DFT results

| crystal | symmetry | functional | calculated energy band gap [eV] |
|---|---|---|---|
| Hf2TiS4Se2 | P3m1 | r²SCAN+rVV10 | 0.36 |
| Cu2GaBS4 | I-4 | HSE | 3.12 |